OH-terminated m-HfO₂(1̄11) (terminal OH: 2.3 nm⁻², bridging OH: 2.3 nm⁻²), O atom (in C8H18HfO2; bonded to C and Hf) of the adsorbed product of the step O-H* + O-Hf(OtBu)3* → (O)2Hf(OtBu)2* + tBuOH (earlier: Hf(OtBu)4 binds at O-H and loses OtBu as tBuOH), at a coverage of 0.76/nm² by r²SCAN ΔSCF on r²SCAN+rVV10 geometries (remark: its lab check passed, but had no case like this; the product may have lower forms) => O 1s binding energy (referenced to the vacuum level of the adsorbate-free surface, calibrated to one measured line) 536.05 eV, O 1s binding energy shift relative to the substrate peak 0.85 eV, initial-state contribution to the substrate-referenced oxygen 1s binding-energy shift 0.15 eV, core-hole screening contribution to the O 1s BE shift relative to the substrate signal 0.70 eV